DFT results

Calculations on ordered SrMo2Si0.5Ge1.5C [I4mm, #107] with vdW-DF-cx (remark: doubtful: it includes the strain energy of another functional's geometry) yield an energy of mixing from SrMo2Si2C and SrMo2Ge2C in the P4/mmm structure of -0.774 meV/atom. With PET-OMat-S (machine-learned potential), we obtain for VAu intermetallic [P4/nmm, #129] an elastic constant C11 of 169.9 GPa, an elastic constant C12 of 146.8 GPa, an elastic constant C13 of 119.9 GPa, an elastic constant C33 of 155.3 GPa and an elastic constant C44 of -43.04 GPa.